Computed values

Crystal  Theory  Remark  Formation energy (E_form) [eV]
vacant triply coordinated oxygen site next to a single Mg atom in HfO2 with Δμ(O) set to −2 eV  VASP (PBEsol, Makov-Payne)  Fermi level 2 eV below the conduction edge  2.07